First-principles data

We ran DFT-PBE on the (111) surface plane of L12 FePd3 in Pm-3m (11.0-Å-thick slab) (remark: doubtful) and found that its density of electronic states g(E) within roughly 0.2 eV on either side of the Fermi level is 0.904 states/eV per atom and its spin polarisation near the Fermi level is -39.83 %.
We ran DFT-PBEsol on Sn(Pd) in L12 Pd3Sc (1 in every 24 substituted) (remark: doubtful) and found that its substitution energy is -1.26 eV.